DFT results

Fe2Co3Pt2 (C2/m) was studied in HISS, where its volume equals 13.9 Å³ per atom.